Computed values

At the r²SCAN level, cleavage through a sheet of Ni on Ru sites in the (0001) plane of Ru (P63/mmc) (3.95 Ni per nm² or 1 per 4 primitive cells of the plane, neutral cell, cut between atomic planes 2.13 Å apart) shows a traction (at a rigid opening of 0.25 Å) of 30.9 GPa, a traction (at a rigid opening of 0.45 Å) of 37.1 GPa, a traction (at a rigid opening of 0.52 Å) of 37.4 GPa, a traction (at a rigid opening of 0.65 Å) of 36.6 GPa, a traction (at a rigid opening of 0.9 Å) of 32.1 GPa and a traction (at a rigid opening of 1.4 Å) of 19.9 GPa.
At the r²SCAN level, O diffusion along the Σ11 symmetric tilt grain boundary of fcc Au with boundary plane (113) and tilt axis [1-10] (remark: this method missed its lab check) shows an activation energy including any defect formation (along [1-10]) of 0.50 eV, an activation energy including any defect formation (along [33-2]) of 0.62 eV, an activation energy in the easiest direction minus the bulk's of -0.07 eV and an activation energy in the easiest direction minus the bulk's, plus the segregation energy of -0.39 eV.